Within GGA-PBE, K2NaAlSb2 (Ibam, No. 72) is found to have a net magnetic moment μ of 0.00 μ_B/atom.